At the DFT-LDA level, Mg-Hf co-doped wurtzite AlN with 8.33% Mg and 8.33% Hf on the cation sites (film orientation (0001), -3% biaxial strain, Al40Mg4Hf4N48 simulation cell, one quasi-random structure) (remark: not checked against measurements) shows a lattice constant a of 3.060 Å and a lattice parameter c of 5.076 Å.
At the r2SCAN meta-GGA level, Pt9Cu3B5 [#189] shows an a of 9.021 Å and a c of 2.968 Å.